Compound & Symmetry & System & Theory & V/N [Å^3/atom] \\
\hline
chalcopyrite ZnSiAs$_2$ & - & under 0.5 GPa pressure & GGA-PBEsol & 21 \\
hexagonal delafossite YCuO$_2$ & - & +1% biaxial strain parallel to (0001) & r²SCAN & 16 \\
Ta2NbRu3Ni3Cu3 & P-1 & - & HSE12s & 13 \\
monoclinic Ta-Au compound TaAu$_5$ & #10 & - & r²SCAN & 18 \\